First-principles data

unsupported (101) nanosheet comprising 8 cationic layers of orthorhombic Pbcn-Hf₀.₅Zr₀.₅O₂, orientation given in the axes of a 4.9 × 5.7 × 5.2 Å cell, Hf planes alternating with Zr planes, 3 H₂O per surface, in-plane cell area 41 Å² by LDA on r2SCAN+rVV10 geometries (remark: not checked against measurements) → energy relative to the bulk monoclinic (P21/c) phase and free H2O at 0 K 74.0 meV per cation, energy of the crystal that it was cut from relative to the bulk monoclinic (P21/c) phase 194.4 meV per cation